First-principles data

Formula	Space group	Theory	net magnetization [μB/atom]
intermetallic MnAu12In3	P4/mmm	r2SCAN	0.0
BaCuSi2O6 (Chinese purple)	I41/acd	r2SCAN	0.0
manganese aluminum carbide (Mn22AlC6)	Fm-3m	r2SCAN	0.0
VS2 (vanadium(IV) sulfide)	P63mc	r2SCAN+rVV10	0.3
rubidium tungsten chloride (Rb2WCl6)	C2/m	r2SCAN+U+rVV10	0.0
sodium lithium plutonium sulfide (NaLiPuS3)	P21/m	r2SCAN	0.7
perovskite rubidium copper trifluoride	I4/mcm	r2SCAN+U	0.0
niobium manganese silicide (Nb2Mn4Si5)	Ibam	r2SCAN	0.0